compound & space group & case & observed & method & remark & result \\
\hline
monoclinic TlInP$_2$S$_6$ & P2$_1$ & - & - & DFT (PBEsol) & - & electron effective mass m* 1.13 m₀ \\
rhombohedral Sc$_4$RhPt$_2$Pd & R$\bar{3}$m & - & - & MACE-MPA-0 (machine-learned potential) & - & mean atomic volume 18 Å3/atom \\
tetragonal Pb$_3$RuFe$_2$O$_9$ & P4/mmm & - & - & LDA+U & - & theoretical electronic band gap 0.0 eV \\
In2Al3N4Sb & Imm2 & - & - & DFT (PBEsol) & - & mean atomic volume 15 Å3/atom \\
Al$_{4}$GaInSb$_{4}$As$_{2}$ & Cm & - & - & HSE06 hybrid DFT & - & theoretical electronic band gap 0.8 eV \\
cubic SrPtGe & P2$_1$3 & - & - & HSE06 hybrid DFT & doubtful: it includes the strain energy of another functional's geometry & E$_f$ -1.0 eV per atom \\
triclinic C$_{17}$H$_{15}$NO$_4$ & P1 & - & - & rVV10 & doubtful & electron effective mass m* 5.23 m₀ \\
cubic Rb$_3$RuH$_6$ & Fm$\bar{3}$m & P = 3 GPa & - & PBEsol+DMFT & - & theoretical electronic band gap 1.1 eV \\
CoSnO3 & R-3 & -3% uniaxial strain along [0001], other dimensions held & - & BEEF-vdW & - & maximum site-projected spin moment 2.608 μB; elastic strain energy 7.136 meV/atom; σ (uniaxial, tension positive) -6.099 GPa \\
N-Nb2O5 & C2/m & -2.4% biaxial strain in the (001) plane & unstrained Nb2O5 (orthorhombic, Pbam): band gap = 3.5 eV & HSE06 hybrid DFT & - & theoretical min. direct gap 3.731 eV; elastic strain energy 21.72 meV/atom; average in-plane normal stress (+ tensile, − compressive) -10.28 GPa \\
monoclinic CrPt$_5$ & Pm & +1.2% uniaxial strain parallel to [010] & - & PBEsol+DMFT & - & largest local d moment surviving at long times in the paramagnet 3.380 μB; largest instantaneous d-shell magnetic moment 3.651 μB \\
BeHgSn2As4 & I-4 & - & - & DFT (PBEsol) & - & mean atomic volume 25 Å3/atom \\
Fe$_2$UGe$_2$ & No. 139 & +1% uniaxial strain parallel to [001] & - & DFT-LDA & - & electronic density of states near the Fermi level (within about 0.2 eV) 1.481 states/eV per atom; spin polarization P close to the Fermi level 43.97 %; maximum site-projected spin moment 1.046 μB \\
orthorhombic PdNiCuIn & Pmmm & - & - & r2SCAN meta-GGA & - & E$_f$ -0.2 eV per atom \\
monoclinic Ti$_5$Ir & C2/m & - & - & rev-vdW-DF2 & - & electronic density of states near the Fermi level (within about 0.2 eV) 1.467 states/eV per atom \\
C18H12N4 & P-1 & - & - & PBEsol+D3(BJ) & - & theoretical electronic band gap 1.6 eV \\
monoclinic lithium orthovanadate (Li$_3$VO$_4$) & P2/c & -3% uniaxial strain parallel to [010] & - & PET-MAD-S 1.6+D3(BJ) (machine-learned potential) & - & elastic strain energy 4.218 meV/atom; σ (uniaxial, tension positive) -5.792 GPa \\
orthorhombic Br$_3$F & Cmc2$_1$ & - & - & HSE06+D3 & - & theoretical min. direct gap 3.138 eV; directionally averaged hole effective mass (harmonic mean) 3.273 m₀ \\
rhombohedral ordered HTa$_{0.5}$Nb$_{0.5}$O$_3$ & R3 & - & - & MACE-MPA-0 (machine-learned potential) & - & mean atomic volume 9 Å3/atom \\
orthorhombic ordered In$_{0.5}$Ga$_{0.5}$P$_{0.25}$As$_{0.25}$Sb$_{0.5}$ & Amm2 & - & - & MACE-MPA-0 (machine-learned potential) & - & E$_f$ -0.2 eV per atom \\
rhombohedral BaMgZn$_2$ & R3m & - & - & HISS & - & electronic density of states near the Fermi level (within about 0.2 eV) 0.521 states/eV per atom; average Fermi velocity 5.102 10⁵ m/s \\
SrHOCl & P63mc & +0.75% biaxial strain in the (11-20) plane & - & r2SCAN meta-GGA & - & mean atomic volume 19 Å3/atom \\
orthorhombic C$_3$H$_{20}$N$_4$O$_{10}$ & Fmm2 & - & - & HSE06+D3(BJ) & doubtful & directionally averaged hole effective mass (harmonic mean) 5.946 m₀ \\
tetragonal Gd$_2$Cu$_2$In & P4/mbm & - & - & DFT (PBEsol) & - & electronic density of states near the Fermi level (within about 0.2 eV) 0.769 states/eV per atom; Voigt–Reuss–Hill shear modulus 32.74 GPa; Young's modulus (Voigt–Reuss–Hill average) 85.87 GPa; elastic constant C$_{11}$ 111.1 GPa; elastic constant C$_{12}$ 54.98 GPa; elastic constant C$_{13}$ 63.71 GPa \\
wurtzite ZnTe & P63mc & +3% biaxial strain in the (11-20) plane, other dimensions held & unstrained ZnTe (cubic, F-43m): electron mass = 0.122 m_e & r2SCAN meta-GGA & - & electron effective mass m* 0.10 m₀ \\
hexagonal Nb$_3$Co$_3$Ge$_2$Si & P$\bar{6}$2m & using the Nb$_3$Ru$_3$Ge$_2$Si cell parameters & - & DFT (PBEsol) & - & average nearest-neighbor distance 2.515 Å; average Co-site bond length (12 nearest neighbors) 2.740 Å \\
orthorhombic Li$_2$Ba$_2$BiSb & Imma & (001) in-plane biaxial strain of +2% & - & B1WC & - & theoretical min. direct gap 1.026 eV \\
orthorhombic GeH$_3$Br & Cmc2$_1$ & - & - & r2SCAN+D3(BJ) & - & frequency of the lowest Γ-point optical mode (negative values denote imaginary frequencies) 41.73 1/cm \\
tetragonal Ni$_5$PbGe & P4/mmm & - & - & DFT-LDA & - & mean atomic volume 13 Å3/atom \\
monoclinic Sr$_2$GaSiAs & P2$_1$/m & - & - & HSE06 hybrid DFT & - & theoretical electronic band gap 0.4 eV \\
delafossite LaCuO$_2$ & - & +3% (11$\bar{2}$0) biaxial strain, out-of-plane dimension fixed & - & HSE06 hybrid DFT & - & electron effective mass m* 0.77 m₀ \\
PbHgZn2Te4 & P3m1 & - & - & r2SCAN+D3(BJ) & - & electron effective mass m* 0.47 m₀ \\